Simulation summary

Compound & Symmetry & Case & Theory & Remark & Result \\
\hline
freestanding Hf$_{0.5}$Zr$_{0.5}$O$_2$ membrane with (101) faces and 6 cation layers, derived from the tetragonal P42/nmc polymorph & - & indexed on a 3.6 × 3.6 × 5.2 Å cell, Hf and Zr in alternate planes, with 2 H2O taken up on each face, doped with 2 Y for Hf and 1 O vacancy per 45 Å² cell, dopants in the middle layers & one-shot HSE06 on r2SCAN+rVV10 orbitals and geometries & not checked against measurements; sensitive to the arrangement of H; the k-mesh can miss a band edge & ionization energy of the face with the higher pre-doping vacuum level 7.67 eV; IE on the side of the slab with the lower vacuum level before doping 7.12 eV; electron affinity of the surface that had the higher vacuum level before doping 2.19 eV; electron affinity of the surface that had the lower vacuum level before doping 1.64 eV; computed E$_g$ (counting any surface states) 5.49 eV \\
the gas-phase oxidative addition Ru(CH3)Cp(CO) + HBr → RuH(CH3)CpBr(CO) & - & - & collision theory for hard spheres 5 Å across & not checked against measurements; no saddle was found, and the real rate may be far lower; may be far slower at low pressure & base-10 logarithm of an upper limit to the limiting high-pressure rate constant k$_∞$ in cm³ molecule⁻¹ s⁻¹ at 100 °C -9.5; base-10 logarithm of an upper limit to the limiting high-pressure rate constant k$_∞$ in cm³ molecule⁻¹ s⁻¹ at 200 °C -9.5; base-10 logarithm of an upper limit to the limiting high-pressure rate constant k$_∞$ in cm³ molecule⁻¹ s⁻¹ at 300 °C -9.4; base-10 logarithm of an upper limit to the limiting high-pressure rate constant k$_∞$ in cm³ molecule⁻¹ s⁻¹ at 400 °C -9.4 \\
initially bare TiN(100), then modified (added O: 8.4 per nm²) & - & recoil ejection of TiO from the surface, kick along the outward normal to the group TiO as a whole with ligands that it shared with its neighbours, which has 1 Ti-N, 3 Ti-O and 1 O-Ti bonds to the surface and whose Ti lies 0.25 Å below the highest atom, 0.71 nm² cell at 0 K, one trajectory after a recoil of 16.47 eV & r2SCAN molecular dynamics & - & restoring force on TiO at 7.77 fs 5.56 eV/Å; restoring force on TiO at 16.13 fs 5.51 eV/Å; restoring force on TiO at 25.46 fs 5.17 eV/Å; restoring force on TiO at 34.53 fs 4.23 eV/Å; restoring force on TiO at 47.79 fs 3.26 eV/Å; restoring force on TiO at 62.43 fs 2.57 eV/Å \\
amorphous In-Ga oxide (In:Ga = 1:2) & - & In atom (neighbours O at 2.12, 2.12, 2.15, 2.20, 2.23 and 2.38 Å; nearest metal Ga at 3.07 Å; 2.59 Å from the defect) at interstitial H (charge +1; as a hydroxyl; nearest metals Ga at 2.4 Å, Ga at 2.5 Å, In at 2.6 Å, Ga at 2.9 Å and In at 3.3 Å) & r²SCAN & not checked against measurements; a learned potential made the glass; includes a lasting rearrangement of the glass; without the cell's charged background, about 0.2 eV higher per unit of positive charge; with the core hole its sign may differ & ΔE$_B$(In 1s, initial state) with respect to the pristine-film In average -0.24 eV; In 1s BE shift (initial state only, same atom, defective minus pristine) -0.76 eV \\
amorphous InGaZnO4 (cooled at 3 K/ps) & - & Ga atom (bonded to 5 O; to 4 O without the defect; 3.65 Å from the defect) at an O vacancy with one H 3.7 Å away (charge -1; as H on metal; the missing O was bonded to 1 In, 1 Ga and 2 Zn; the metals nearest to the vacant site are Ga at 1.2 Å, Ga at 1.7 Å, Ga at 2.8 Å, Zn at 3.0 Å and In at 3.3 Å) & r²SCAN & such values missed their lab check; a learned potential made the glass; it may ionize in a larger cell; metals trap two of the electrons, and in HSE06 such forms are almost never as stable as charge +1 & gallium-71 quadrupolar coupling C_Q 17.8 MHz; EFG asymmetry parameter η 0.53 \\
non-crystalline In–Ga–Zn oxide with [In]:[Ga]:[Zn] = 3:1:2 & - & O atom (bonded to 2 In, 1 Ga and 1 Zn; to 3 In and 1 Ga without the defect; 2.16 Å from the defect) at an O vacancy with one H 3.6 Å away (charge -1; as H on metal; the missing O was bonded to 3 In and 1 Ga; the metals nearest to the vacant site are Zn at 1.5 Å, Ga at 1.6 Å, In at 2.5 Å, Zn at 2.8 Å and Zn at 3.5 Å) & HSE06 on r2SCAN geometries & such values missed their lab check; a learned potential made the glass; it may ionize in a larger cell; metals trap two of the electrons, and in HSE06 such forms are almost never as stable as charge +1 & ¹⁷O quadrupole coupling constant (C_Q) 3.67 MHz \\
C_i near the SiO$_2$/4H-SiC(11$\bar{2}$0) interface & - & 0.7 Å into the 4H-SiC from interface 2, bonded to 1 C + 3 Si at charge +2, bonded to 1 C + 3 Si at charge -2, Fermi level at the VBM of 4H-SiC, against graphite & HISS & one site in one model; includes a wider rearrangement of the stack; the defect moves or rebonds away from this site; not checked against measurements & E$_f$ (q = 0) 1.56 eV \\
α-cristobalite SiO2(101) with 4.9 single silanols per nm² & - & band of the O-H stretch of hydrogen-bonded OH bonded to Si (one mode per cell) at the reacting site after the step O-H* + Hf(MeCp)2Me(OMe) → O-Hf(MeCp)Me(OMe)* + MeCpH, 1.6 nm² cell & rev-vdW-DF2 & the product may have lower forms & mean bond distance of the stretching bonds 0.999 Å \\
amorphous Ga-Zn oxide (Ga:Zn = 5:1) & - & O atom (bonded to 2 Ga and 1 Zn; 3.36 Å from the defect) at two interstitial H from a split H2 (charge 0; as one H on metal and a hydroxyl; the metals nearest to either H are Ga at 1.6 Å, Ga at 2.4 Å, Ga at 2.5 Å, Zn at 2.8 Å and Ga at 3.0 Å) & LAK on r2SCAN geometries & such values missed their lab check; a learned potential made the glass & ¹⁷O quadrupole coupling constant (C_Q) 4.87 MHz \\
Ge4SeS3 & P-1 & As on Ge's site, an ordered alloy, on the 2i site with 2 S + 1 Se neighbours at a mean 2.47 Å & r2SCAN+rVV10 & - & arsenic Bader net charge at a total defect charge of +1 0.77 e; arsenic Bader net charge at a total defect charge of -1 0.28 e \\
isolated slab with 6 metal-atom layers built from bulk antipolar Pbca Hf$_{0.5}$Zr$_{0.5}$O$_2$ in the (100) orientation & - & orientation referred to a 10.0 Å × 5.2 Å × 5.1 Å cell, cation planes alternately Hf and Zr, 2 surface O per 27 Å² on each face replaced with 2 F apiece & r2SCAN on r2SCAN+rVV10 geometries & not checked against measurements; the bare film is only metastable & reaction energy relative to the bare film per O replaced by 2 F, consuming HF and releasing H$_2$O (negative if favorable) -2.601 eV \\
silicon-I & - & substitutional S dopant complexed with an O interstitial defect (S$_{Si}$–O$_{i}$), ground-state structure at each charge state q & HSE06 & - & change in defect formation energy at -1.5% volumetric strain under hydrostatic deformation, charge state 0 35 meV; change in defect formation energy at +1.5% volumetric strain under hydrostatic deformation, charge state 0 -37 meV; ΔE$_f$ at -2% biaxial strain in the (001) plane, lowest-energy defect orientation, q = 0 -313 meV; ΔE$_f$ at +2% biaxial strain in the (001) plane, lowest-energy defect orientation, q = 0 -243 meV; formation enthalpy change of the defect in charge state 0 with uniaxial loading along [110] to -1% strain, preferred orientation -118 meV; formation enthalpy change of the defect in charge state 0 with uniaxial loading along [110] to +1% strain, preferred orientation -87 meV \\
(111) MgO/ZnO superlattice in the rock-salt structure & - & sublayers of 1 and 1 cation planes, respectively, stress-free R$\bar{3}$m structure & PBEsol & not checked against measurements & computed E$_g$ 2.58 eV \\
tantalum migration along a Σ5 [001](310) symmetric tilt grain boundary of bcc-Mo & - & - & r²SCAN & this method missed its lab check & E(substitutional Ta) − E(most stable Ta state there) 0.00 eV; energy of substitutional Ta paired with an Mo-site vacancy, relative to the lowest-energy Ta state there 1.74 eV; ΔE$_{int}$ for Ta (interstitial or interstitialcy, relative to the most stable Ta state there) 2.09 eV \\
amorphous In-Zn oxide (In:Zn = 2:1) & - & O atom (bonded to 3 In; to 4 In without the defect; 2.61 Å from the defect) at an O vacancy (charge +2; the missing O was bonded to 2 In and 1 Zn; nearest metals Zn at 1.5 Å, In at 2.1 Å, Zn at 2.7 Å, In at 2.9 Å and Zn at 3.1 Å) & r²SCAN & not checked against measurements; a learned potential made the glass; without the cell's charged background, about 0.2 eV higher per unit of positive charge; with the core hole its sign may differ & ΔE$_B$(O 1s, initial state) with respect to the pristine-film O average 0.02 eV; O 1s BE shift (initial state only, same atom, defective minus pristine) 0.03 eV \\
Fd-3m Ge with [Be_Ge] = 1.4×10²¹ cm⁻³ (3.12% of lattice sites) & - & neutral dopants in a periodic supercell, undoped r2SCAN lattice parameters, without SOC, CBM taken at L & LAK on r2SCAN geometries & not checked against measurements & doping-induced valence band edge shift (aligned at the host cores) 0.262 eV; Bloch character retained by the valence band edge 96 %; Be character at the top of the valence band 3.4 %; conduction-band shift ΔE$_c$ relative to the undoped crystal, aligned at the host cores 0.188 eV; spectral weight retained by the conduction band edge 95 %; Be-projected weight of the conduction-band edge 1.2 % \\
layered hexagonal (held flat) Al0.75Sc0.25N with Hf on 4.17% of the cation sites and C on 4.17% of the anion sites & - & stress-free, one quasi-random Al34Sc12Hf2C2N46 cell & r2SCAN+rVV10 & - & effective coordination number of N 4.5; mean bond length at N sites 2.005 Å; effective coordination number of C 4.9; mean bond length at C sites 2.034 Å \\
acetylacetone (enol) adsorbed on InP(100)-(2×2), ending in P dimers with one H each & - & molecular adsorption, coverage 0.72 nm⁻² & r2SCAN+rVV10 & - & E$_{def}$(surface) 0.03 eV; adsorbate deformation energy 0.02 eV; interaction energy between the deformed adsorbate and the deformed surface -0.88 eV; E$_{ads}$,nl (nonlocal dispersion part of the adsorption energy) -0.41 eV \\
beta-gallium(III) oxide & C2/m, monoclinic & Mo dopant on a Ga site (MoGa), charge +2, spin 1/2, on the Ga site with 6 O at a mean 2.00 Å, about Cs symmetry, nucleus: Ga with 4 O at 1.82 to 1.91 Å, 3.52 Å from the atom with the most spin, mean of 2 alike & DD-PBE0 on HSE06 geometries & - & C$_Q$(⁶⁹Ga) 24.2 MHz; local spin population from Voronoi analysis 0.001 electrons \\
polar orthorhombic (Pca21) Hf0.5Zr0.5O2 with Sc on 12.5% of the cation sites and compensating vacancies on 3.12% of the O sites & - & (001) film at +2% biaxial strain, one quasi-random Hf14Zr14Sc4O62 cell, uniform polarization reversal with the polar and spacer layers swapping roles & r2SCAN+rVV10 & - & V‡ per cation site 34.50 Å³; computed E$_g$ (at the transition state) 3.93 eV \\
Mn substituting for Cu at the coincidence interface of Al-terminated θ-CuAl$_2$(001) with Ta-terminated WC-type TaN(0001) & - & area per solute 1.08 nm², supercell with 3:15 surface cells, rotation angle 15°, in-plane strains in TaN of 0.1% and -3.7% & RPBE & not checked against measurements; an idealized interface, with no sites tried inside the TaN & impurity segregation energy at the most favourable site with respect to a substitutional lattice site in bulk CuAl$_2$ (negative = exothermic) -0.37 eV \\
a-Ta$_2$O$_5$ with 4.7 OH/nm² & - & reaction O-H* + O-HfCl3* → (O)2HfCl2* + HCl (later ligand exchange; following O-H* + HfCl4 → O-HfCl3* + HCl; the grafted Hf is bonded to two O and one OH of the surface), 1.27 nm² supercell & transition-state theory on r2SCAN+rVV10 & this method missed its lab check on barriers; may be largely strain; one patch of a glass that a learned potential made; the products lie above the transition state & base-10 logarithm of the barrier-crossing rate constant in s⁻¹ at 100 °C 1.3; base-10 logarithm of the barrier-crossing rate constant in s⁻¹ at 200 °C 3.8; base-10 logarithm of the barrier-crossing rate constant in s⁻¹ at 300 °C 5.4; base-10 logarithm of the barrier-crossing rate constant in s⁻¹ at 400 °C 6.6 \\
the reaction Ni(iPr-amd)2* → Ni(CH3CH(CH3)NC(CH3)NC(CH3)CH3)(iPr-amd)* + H* on Al/Ni-terminated NiAl(110) precovered with 21.9 Ni per nm² & - & 1.64 nm² cell, iPr-amd: N,N'-diisopropylacetamidinate & harmonic transition-state theory on RPBE//rev-vdW-DF2 & may include the slab's own magnetism; the program warned about an electronic state; may be too fast, as any rise to the separated fragments isn't counted & lg(k$_{fwd}$/s⁻¹) at 200 °C 0.8; lg(k$_{fwd}$/s⁻¹) at 300 °C 2.9; lg(k$_{fwd}$/s⁻¹) at 400 °C 4.4; log10 γ at 300 °C, γ = reaction probability per gas-surface collision -8.6 \\
Ni(CO)$_4$* → Ni(CO)$_3$* + CO* on Ni-precovered, Si-terminated NiSi$_2$(111) (15.6 Ni/nm²) & - & supercell area of 1.15 nm² & harmonic transition-state theory on RPBE//rev-vdW-DF2 & an adsorbed state may be short-lived; it may split as it lands; the saddle is mainly another motion than the bond's breaking & lg(k$_{fwd}$/s⁻¹) at 200 °C 10.8; lg(k$_{fwd}$/s⁻¹) at 300 °C 11.1; lg(k$_{fwd}$/s⁻¹) at 400 °C 11.3 \\